First-principles data

An ordered monolayer of the thiol C7H8S (R-SH → RS* + H*, R = benzyl, H* on a surface anion) on adsorbate-free anatase TiO2(101) was studied in optB88-vdW on rev-vdW-DF2 geometries (remark: this kind of calculation missed its lab check; at one density or more, protons moved, so the layer isn't quite the equation's product), where its packing density with the lowest energy per molecule among 2.58, 3.45 and 5.17 equals 2.58 molecules/nm².
The band of the Hf-O stretch of O bonded to Hf and two Zn (mixed with the symmetric Zn-O stretch of O bonded to Hf and two Zn; one mode per cell) at the reacting site after the step O-H* + O-HfCl3* → (O)2HfCl2* + HCl (earlier: HfCl4 binds at O-H and loses Cl as HCl) on amorphous InGaZnO4 with 6.9 OH per nm² (1.2 nm² cell) was studied in r2SCAN+rVV10 (remark: not checked against measurements; one small patch, and a learned potential made the glass; the product may have lower forms), where its IIR per cell (E ⊥ surface) equals 48 km/mol.